We ran one-shot HSE06 on r²SCAN+rVV10 orbitals and geometries on an unsupported (011) nanosheet comprising 8 cationic layers of orthorhombic Pca21-Hf0.5Zr0.5O2 (polar axis along c, alternating Hf and Zr planes, 1 NH3 adsorbed per 37 Å² surface cell on each side) (remark: not checked against measurements; it may have no barrier to the lower form; sensitive to the arrangement of H; only metastable; the k-mesh can miss a band edge) and found that its IE (positive polar face) is 4.36 eV, its ionisation energy I of the surface with negative bound charge is 6.44 eV, its electron affinity of the positive polar surface is 1.28 eV, its electron affinity E_vac − EC on the side with negative bound polarization charge is 3.36 eV and its theoretical Eg (counting any surface states) is 3.08 eV.
When an m-ZrO2 (-111) slab in vacuum (P21/c, 5 cation layers) (1×2 in-plane supercell, unpassivated) is calculated with r²SCAN+rVV10 (remark: not checked against measurements; the k-mesh can miss a band edge), the ionisation energy I (mean of top and bottom faces) is 6.84 eV, the electron affinity averaged over both surfaces is 2.92 eV and the theoretical Eg (counting any surface states) is 3.92 eV.
We ran HSE06 on r²SCAN+rVV10 geometries on an m-HfO2 (110) slab in vacuum (P21/c, 8 cation layers) (oxygen replaced with nitrogen on both faces, 1 × (3 out, 2 in) per face per 38 Å² cell) (remark: not checked against measurements; the k-mesh can miss a band edge) and found that its ionisation energy I (mean of top and bottom faces) is 6.03 eV, its electron affinity averaged over both surfaces is 1.56 eV and its theoretical Eg (counting any surface states) is 4.46 eV.